First-principles data

Formula & Symmetry & System & Functional & Remark & Result \\
\hline
Mg2Sn2Se3Te & Cm, No. 8 & - & PET-OMat-S (machine-learned potential) & - & volume per atom 26.2 Å^3/atom \\
Na7LiTe4 & P-43m, No. 215 & - & PBEsol & - & E_form -0.90 eV/atom \\
SrTiIrIn & F-43m, No. 216 & - & r2SCANh & - & calculated direct band gap 1.511 eV \\
AuAgIn4 & P4/mmm, No. 123 & - & PBEsol+D3 & - & mean density of states in a window of roughly ±0.4 eV centred on E_F 0.340 states/eV per atom \\
RhNiP & F-43m & on the lattice of CuNiP & r2SCAN & - & average nearest-neighbor distance ⟨d_NN⟩ 2.302 Å; mean Rh-site bond distance (CN = 4) 2.302 Å \\
CsScS2 & P6_3/mmc, No. 194 & -4.5% uniaxial strain along [1-100], other dimensions held & HISS & - & calculated band-gap energy 2.77 eV \\
K3Sc3Se2STe3 & Cm & -0.8% uniaxial strain along [100] & r2SCAN & without LO-TO splitting & highest optical phonon frequency at Γ 275 cm⁻¹ \\
Pt4Ni6LiAu & I4/mmm & on the lattice of Pt4Pd6LiAu & AM05 & - & magnetic moment 0.42 μ_B/atom \\